low quartz (silica), pair made of an As-on-Si substitution and a Ga-on-Si substitution, charge -1, spin 1/2, about C1 symmetry, nucleus: Si with 4 O at 1.60 to 1.63 Å, 2.96 Å from the atom with the most spin by r2SCAN on HSE06 geometries (remark: this charge is never the stable one) -> net spin on the atom (in its Voronoi cell) 0.000 electrons
ZB gallium arsenide, pair made of As on the Ga site and Ga on the As site, charge -1, spin 1/2, about C3v symmetry, nucleus: Ga with 3 Ga at 2.39 Å and 1 As at 2.49 Å, part of the defect, 4.03 Å from the atom with the most spin by DD-PBE0 on HSE06 geometries (remark: this charge is never the stable one) -> net spin on the atom (in its Voronoi cell) 0.034 electrons
monoclinic hafnium oxide (P2$_{1}$/c), pair made of an In-on-Hf substitution and a Lu-on-Hf substitution, charge -1, spin 1/2, about C1 symmetry, nucleus: Hf with 7 O at 2.05 to 2.21 Å, 2.1 Å from the atom with the most spin by HSE06 hybrid DFT (remark: this charge is never the stable one) -> net spin on the atom (in its Voronoi cell) -0.015 electrons, net s spin on the atom (in its PAW sphere) -0.001 electrons, net p spin on the atom (in its PAW sphere) -0.001 electrons, net d spin on the atom (in its PAW sphere) -0.016 electrons
c-silicon, pair made of a substitutional Au atom and a substitutional S atom, charge +1, spin 1, about C3v symmetry, nucleus: Si with 4 Si at 2.34 to 2.36 Å, 3.85 Å from the atom with the most spin, mean of 6 alike by HSE06 hybrid DFT (remark: the ground state is unsure) -> net spin on the atom (in its Voronoi cell) 0.043 electrons, net s spin on the atom (in its PAW sphere) 0.002 electrons, net p spin on the atom (in its PAW sphere) 0.011 electrons, net d spin on the atom (in its PAW sphere) 0.004 electrons
zircon-type hafnium silicate, pair made of a B-on-Si substitution and Si on the Hf site, charge -2, spin 1/2, about Cs symmetry, nucleus: Hf with 8 O at 2.10 to 2.32 Å, 3.34 Å from the atom with the most spin, mean of 2 alike by HSE06 hybrid DFT -> net spin on the atom (in its Voronoi cell) 0.002 electrons, net d spin on the atom (in its PAW sphere) 0.002 electrons
4H-silicon carbide (P6$_{3}$mc), Au-on-Si substitution, 4H polytype, charge -2, spin 1/2, on the hexagonal site of Si, about Cs symmetry, nucleus: Si with 4 C at 1.80 to 1.90 Å, 3.12 Å from the atom with the most spin, mean of 2 alike by PBEsol on HSE06 geometries -> net spin on the atom (in its Voronoi cell) 0.005 electrons
A-type lanthanum oxide, pair made of a Ge-on-La substitution and a vacant La site, charge -1, spin 1/2, about C1 symmetry, nucleus: La with 7 O at 2.28 to 2.88 Å, 2.88 Å from the atom with the most spin by DD-PBE0 on HSE06 geometries (remark: this charge is never the stable one) -> net spin on the atom (in its Voronoi cell) -0.004 electrons
cubic indium phosphide (F-43m), pair made of a Se-on-P substitution and a vacant In site, charge -1, spin 1/2, about Cs symmetry, nucleus: In with 4 P at 2.55 to 2.57 Å, 2.55 Å from the atom with the most spin by DD-PBE0 on HSE06 geometries -> net spin on the atom (in its Voronoi cell) 0.003 electrons
HfZrO$_{4}$ (HZO) (Pc), pair made of a F-on-O substitution and an Y-on-Hf substitution, polar orthorhombic phase, Hf and Zr in alternate (001) planes, charge -1, spin 1/2, on the O site with 1 Hf and 2 Zr at a mean 2.11 Å, about C1 symmetry, nucleus: F with 2 Zr at 2.18 to 2.23 Å and 1 Y at 2.32 Å, part of the defect, 2.18 Å from the atom with the most spin by r2SCAN on HSE06 geometries (remark: this charge is never the stable one) -> net spin on the atom (in its Voronoi cell) 0.014 electrons
germanium-I, substitutional Hg atom, at the measured lattice, charge 0, spin 1, about C3v symmetry, nucleus: Ge with 4 Ge at 2.44 to 2.45 Å, 6.24 Å from the atom with the most spin, mean of 3 alike by HSE06 hybrid DFT (remark: the ground state is unsure; probably depends on the cell's size; sensitive to the k-mesh) -> net spin on the atom (in its Voronoi cell) 0.022 electrons, net s spin on the atom (in its PAW sphere) 0.001 electrons, net p spin on the atom (in its PAW sphere) 0.013 electrons
monoclinic zirconia (P2$_{1}$/c), Ta-on-Zr substitution, charge 0, spin 1/2, about C1 symmetry, nucleus: Ta with 7 O at 2.01 to 2.23 Å, part of the defect and with the most spin by DD-PBE0 on HSE06 geometries -> net spin on the atom (in its Voronoi cell) 0.644 electrons
rutile tin dioxide (P4$_{2}$/mnm), pair made of a Ga-on-Sn substitution and a Ga-on-Sn substitution, charge -1, spin 1/2, about Cs symmetry, nucleus: Sn with 6 O at 2.04 to 2.18 Å, 2.18 Å from the atom with the most spin by HSE06 hybrid DFT -> net spin on the atom (in its Voronoi cell) -0.006 electrons, net s spin on the atom (in its PAW sphere) -0.004 electrons, net p spin on the atom (in its PAW sphere) -0.007 electrons, net d spin on the atom (in its PAW sphere) -0.002 electrons, net f spin on the atom (in its PAW sphere) 0.001 electrons